First-principles data

1. reaction Ni(dmap)2* → Ni(dmap)* + dmap* on Al/Ni-terminated NiAl(110) precovered with 1.2 dmap per nm², 1.64 nm² cell, dmap: 1-dimethylamino-2-propoxide: optB88-vdW//rev-vdW-DF2 (remark: the same calculation in rev-vdW-DF2 missed its lab check on clean surfaces' barriers; the layer has a lower arrangement that the search missed; the search may have missed a lower arrangement of the layer; DFT didn't follow the whole path) activation barrier relative to the adsorbed reactant 0.20 eV
2. reaction Ru(CH3)Cp(CO)2* → Ru(cyclo[CCHCHCHCH])(CH3)(CO)2* + H* on Ru(0001) precovered with 7.5 CO per nm², 1.59 nm² cell: RPBE//rev-vdW-DF2 (remark: the reactant is unbound in this method, so this means little) activation barrier relative to the adsorbed reactant 0.91 eV
3. *CCCH(O)O → *CCCHO + *O over Ir(100): r2SCAN+rVV10//rev-vdW-DF2 (remark: the same calculation in rev-vdW-DF2 missed its lab check) activation barrier relative to the adsorbed reactant 0.30 eV
4. reaction H2O2* → 2 OH* on Rh(111) precovered with 1.9 (MeCp) per nm², 1.57 nm² cell: RPBE//rev-vdW-DF2 (remark: the top lies below the separated reactants or products) activation barrier relative to the adsorbed reactant -0.01 eV, E_a,rev (from separately adsorbed products) 2.46 eV
5. dissociation of adsorbed N2H4 into adsorbed NH2NH and H on Cl-precovered Mo(321) (7.2 Cl atoms per nm²), 1.11 nm² cell: r2SCAN+rVV10//rev-vdW-DF2 (remark: the same calculation in rev-vdW-DF2 missed its lab check on clean surfaces' barriers) activation barrier relative to the adsorbed reactant 0.63 eV, E_a,rev (from separately adsorbed products) 1.27 eV, change in apparent activation energy relative to the clean surface, both measured from the gas phase 0.10 eV